Calculated properties

DFT (LDA) gives CsBrCl2 in R-3m a Debye temperature from elastic constants of 164.8 K.